Computed values

* Cs2PtCl4 [P4/mmm]: r2SCAN+rVV10 electron mass (in the ab plane) 0.79 m_e, electron mass (along c) 21 m_e
* BaTeS₃ [Pna2₁, orthorhombic]: r2SCAN+rVV10 electron mass (along a) 0.50 m_e, electron mass (along b) 0.52 m_e, electron mass (along c) 0.82 m_e
* Lu₂WO₆ [P2/c, monoclinic]: DFT (r2SCAN) electron mass (at 22° from a) 2.5 m_e, electron mass (at 22° from the normal to the ab plane) 4.5 m_e, electron mass (along b) 12 m_e
* ThSn2O6 [C2/m]: DFT (r2SCAN) electron mass (at 12° from a) 0.37 m_e, electron mass (along b) 0.42 m_e, electron mass (at 12° from the normal to the ab plane) 0.50 m_e